DFT results

Compound	Symmetry	System	Theory	Remark	Result
N-Nb2O5	-	Be interstitial defect	a hydrogen-like model (on r2SCAN's band mass)	a hydrogen-like estimate	donor transition level below the conduction band minimum 0.00 eV; depth of the defect's deepest level from the nearer band edge 0.01 eV
Hg3SeS2	Cc, No. 9	Be interstitial defect	a hydrogen-like model (on r2SCAN+rVV10's band mass)	a hydrogen-like estimate	donor transition level below the conduction band minimum 0.00 eV; depth of the defect's deepest level from the nearer band edge 0.01 eV
BiSb3Te6	R-3m, No. 166	Cu interstitial defect	a hydrogen-like model (on r2SCAN+rVV10's band mass)	a hydrogen-like estimate	donor transition level below the conduction band minimum 0.00 eV; depth of the defect's deepest level from the nearer band edge 0.00 eV
ordered Hg0.5Cd0.5Te	P-4m2, No. 115	Mg interstitial defect	a hydrogen-like model (on r2SCAN+rVV10's band mass)	a hydrogen-like estimate	donor transition level below the conduction band minimum 0.00 eV; depth of the defect's deepest level from the nearer band edge 0.01 eV
YAl7N8	Cm	Mn on Al's site	r2SCAN, against HSE06's band edges	-	donor transition level below the conduction band minimum 3.10 eV; acceptor CTL w.r.t. VBM 2.29 eV; depth of the defect's deepest level from the nearer band edge 2.24 eV; defect emission peak energy 1.61 eV; classical energy barrier to non-radiative capture at the defect 0.94 eV
Ag2HgGeSe3S	Cm	Ni on Ag's site	r2SCAN+rVV10, against HSE06's band edges	-	donor transition level below the conduction band minimum 0.21 eV; depth of the defect's deepest level from the nearer band edge 0.21 eV; defect emission peak energy 0.44 eV; classical energy barrier to non-radiative capture at the defect 0.29 eV
Cu2CdGeTe2S2	C2, No. 5	Li interstitial defect	a hydrogen-like model (on r2SCAN's band mass)	a hydrogen-like estimate	donor transition level below the conduction band minimum 0.01 eV; depth of the defect's deepest level from the nearer band edge 0.01 eV
monoclinic ZrO2	P2_1/c, No. 14	substitutional Y on the Zr site	r2SCAN, against HSE06's band edges	-	donor transition level below the conduction band minimum 4.43 eV; acceptor CTL w.r.t. VBM 0.77 eV; depth of the defect's deepest level from the nearer band edge 0.77 eV